## an O vacancy in amorphous InGaZnO4 (cooled at 3 K/ps), Fermi level at the conduction band minimum, against ½O2
DFT (r2SCAN) results
remark: a learned potential made the glass; not checked against measurements; some of its traps are shallow in r2SCAN, and may ionise in a larger cell
σ(E_f) over sites, q = 0: 0.39 eV